HfPd5Al intermetallic in P4/mmm by PET-MAD-S 1.6 (machine-learned potential) -> Voigt–Reuss–Hill shear modulus 61.33 GPa, Hill Young's modulus E_H 160.6 GPa, single-crystal elastic constant C11 203.1 GPa, single-crystal elastic constant C12 119.0 GPa, single-crystal elastic constant C13 106.6 GPa, single-crystal elastic constant C33 194.5 GPa